Simulation summary

formula & space group & system & method & remark & result & observed \\
\hline
orthorhombic Ba2SiO4 & Pnma & - & r²SCAN, of the electrons alone, at long wavelengths & - & refractive index n 1.829; n_max − n_min 0.029 & refractive index = 1.83 (at 589 nm, greatest principal value) \\
yttrium silver antimonide YAgSb & No. 216 & (210) surface plane & r²SCAN+rVV10 & - & specific surface energy 0.70 J m-2 & - \\
silver cadmium indium selenide AgCd2InSe4 & No. 8 & - & r²SCAN+rVV10 & - & magnetization M 0.00 μ_B/atom & - \\
LaCN2Cl & No. 11 & - & r²SCANh & without LO-TO splitting & top zone-centre optical mode 2078 cm^-1 & - \\
intermetallic Ca3Bi4 & No. 43 & - & Meep, on r²SCAN & - & 248 nm extinction ratio as a wire-grid polarizer 23.1 dB; wire-grid transmittance T at λ = 248 nm 45 % & - \\
copper zinc aluminum telluride CuZn2AlTe4 & No. 121 & - & r²SCAN+rVV10 & - & mean atomic volume 27.6 Å³ per atom & - \\
copper cadmium gallium sulfide CuCdGaS3 & No. 8 & - & r²SCAN+rVV10 & - & largest longitudinal-mode acousto-optic figure of merit 30.37 10⁻¹⁵ s³/kg; highest value of the Brillouin figure n⁷p²/(ρv) 199.4 10⁻⁹ m² s/kg; pressure derivative of the average refractive index (dn/dP) -9.58 10⁻³ per GPa; largest stress-optical coefficient 35 per TPa & - \\
intermetallic Ag3In2 & No. 164 & - & DFT (r2SCAN) & - & current spin polarisation (positive for majority spin) 0.00 %; smallest principal plasma frequency 6.30 eV; highest Drude plasma frequency along any direction 6.59 eV; resistivity scaling figure of merit ρ0 × λ 13.9 10⁻¹⁶ Ω m²; ρλ along the best axis 13.7 10⁻¹⁶ Ω m²; worst-axis ρλ product 14.5 10⁻¹⁶ Ω m² & - \\
Al3CuAs2Se2 & No. 115 & - & hybrid DFT (HSE06) & - & HSE06 minimum same-k energy spacing from the lowest conduction band to the next near the conduction band minimum (up to 5 eV) 0.00 eV & - \\
Sc5SiTe5 & No. 12 & - & r²SCAN+rVV10 & - & compression modulus 60 GPa & - \\
intermetallic ScCoGa5(113) surface & No. 123 & NM calculation & DFT (r2SCAN) & - & specific surface energy 1.28 J m-2 & - \\
barium hydride BaH2 & No. 62 & - & hybrid DFT (HSE06) & - & calculated Eg (direct) 4.43 eV & - \\